ZnBe5N4 (P63mc)
functional: r²SCAN
average volume per atom: 7 Å^3/atom

triclinic LaAcCl₆ (P1̄, No. 2)
functional: r²SCAN+rVV10
average volume per atom: 27 Å^3/atom